Computed values

1. the reaction SiH2I2* → SiHI2* + H* on Si-terminated tetragonal WSi2(112) precovered with 8.0 Cl per nm², 1.24 nm² cell: harmonic transition-state theory on RPBE//rev-vdW-DF2 (remark: the surface itself rearranges; the layer rearranges into a lower form than its reference; the layer has a lower arrangement that the search missed; counts from the reactant's rearranged layer; the top may be too high, as its layer is in a higher form than the reactant's; may include a further rebuilding of the surface; no saddle was found on the path; the reactant is unbound in this method, so this means little) base-10 logarithm of the forward reaction rate constant in s⁻¹ at 200 °C -8.4, base-10 logarithm of the forward reaction rate constant in s⁻¹ at 300 °C -4.5, base-10 logarithm of the forward reaction rate constant in s⁻¹ at 400 °C -1.7
2. the reaction AlH(CH3)2* → Al(CH3)2* + H* on Al-terminated RuAl(100) precovered with 6.5 CH3 per nm², 1.07 nm² cell: harmonic transition-state theory on optB88-vdW//rev-vdW-DF2 (remark: the same calculation in rev-vdW-DF2 missed its lab check on clean surfaces' barriers; the barrier may be too high, as the path starts above the reactants' lowest state; the layer rearranges into a higher form than its reference, and a lower one may exist) base-10 logarithm of the forward reaction rate constant in s⁻¹ at 200 °C -2.5, base-10 logarithm of the forward reaction rate constant in s⁻¹ at 300 °C 0.3, base-10 logarithm of the forward reaction rate constant in s⁻¹ at 400 °C 2.3, log10 of the reactive sticking probability at 300 °C, assuming no blocking by the layer -9.8